Calculated properties

r²SCAN+rVV10 run on Sb40As14Se46 glass (remark: a learned potential made the glass) finished: mass density = 5.303 g/cc, E = 22.078 GPa, ⟨CN⟩ = 2.670, average bond length = 2.653 Å, per-atom formation energy = -0.109 eV/atom